Computed values

HRhS2 [Pmn2_1] (+2% biaxial strain parallel to (010)) was studied in r2SCAN+D3(BJ), where its strain energy per atom equals 7.045 meV atom⁻¹ and its mean in-plane stress σ∥ (positive = tensile) equals 3.540 GPa.

Within MACE-MPA-0 (machine-learned potential), CaBiS2Br [C2/m] (+1% biaxial strain in the (010) plane) is found to have a strain energy per atom of 0.896 meV atom⁻¹ and a mean in-plane stress σ∥ (positive = tensile) of 0.495 GPa.

awaruite (Ni3Fe) (-1.2% biaxial strain parallel to (001)) was studied in MACE-MPA-0 (machine-learned potential), where its strain energy per atom equals 3.150 meV atom⁻¹ and its mean in-plane stress σ∥ (positive = tensile) equals -3.880 GPa.

Within rigid-ion Morse (force field), 2H-ScCuO2 [P63/mmc] (-3% uniaxial strain along [1-100]) is found to have a strain energy per atom of 7.227 meV atom⁻¹ and a σ (uniaxial, tension positive) of -6.051 GPa.

CdHgSTe [Pmm2] (+1.6% biaxial strain in the (001) plane, other dimensions held) was studied in PET-MAD-S 1.6 (machine-learned potential), where its strain energy per atom equals 4.708 meV atom⁻¹ and its mean in-plane stress σ∥ (positive = tensile) equals 1.500 GPa.

Within PBEsol, niobium pentoxide [C2/m] (+1.6% strain along [100], no Poisson relaxation) is found to have a strain energy per atom of 2.216 meV atom⁻¹ and a σ (uniaxial, tension positive) of 2.488 GPa.

Cd3STe2 [Imm2] (-3% biaxial strain parallel to (001)) was studied in r²SCAN, where its strain energy per atom equals 7.992 meV atom⁻¹ and its mean in-plane stress σ∥ (positive = tensile) equals -1.385 GPa.

SrAlInSnO6 [R3] (-1% biaxial strain parallel to (11-20)) was studied in PET-OMat-S (machine-learned potential), where its strain energy per atom equals 1.823 meV atom⁻¹ and its mean in-plane stress σ∥ (positive = tensile) equals -1.959 GPa.

Within SOGGA, Zn2HgSe2Te [Cm] (applied [100]–[010] shear of +0.75%) is found to have a strain energy per atom of 0.073 meV atom⁻¹ and a shear stress component of 0.126 GPa.

Within PET-OMAD-S (machine-learned potential), titanium diselenide [Pbcn] (-2.4% biaxial strain in (001), no Poisson relaxation) is found to have a strain energy per atom of 11.76 meV atom⁻¹ and a mean in-plane stress σ∥ (positive = tensile) of -3.983 GPa.

Within r2SCAN+D4, GaSiO3 [P-31m] (+1.5% shear strain between [0001] and [11-20]) is found to have a strain energy per atom of 0.342 meV atom⁻¹ and a shear stress component of 0.645 GPa.

Within PET-MAD-S 1.6 (machine-learned potential), HfZrGe2O8 [I-4m2] (+1.6% biaxial strain in the (100) plane, other dimensions held) is found to have a strain energy per atom of 10.07 meV atom⁻¹ and a mean in-plane stress σ∥ (positive = tensile) of 8.279 GPa.

Within CHGNet 0.3.0+D3(BJ) (machine-learned potential), strontium stannate [Cmcm] (uniaxial [100] strain of +0.8%) is found to have a strain energy per atom of 0.498 meV atom⁻¹ and a σ (uniaxial, tension positive) of 1.512 GPa.

Within r²SCAN, orthorhombic perovskite barium titanate (applied [010]–[001] shear of +3%) is found to have a strain energy per atom of 0.688 meV atom⁻¹ and a shear stress component of 0.581 GPa.

Within SOGGA11, Al6P5As [P-4m2] (+1.6% strain along [001], no Poisson relaxation) is found to have a strain energy per atom of 1.904 meV atom⁻¹ and a σ (uniaxial, tension positive) of 1.911 GPa.

zincblende magnesium telluride (uniaxial [110] strain of -2%) was studied in PET-OMAD-S (machine-learned potential), where its strain energy per atom equals 1.152 meV atom⁻¹ and its σ (uniaxial, tension positive) equals -0.575 GPa.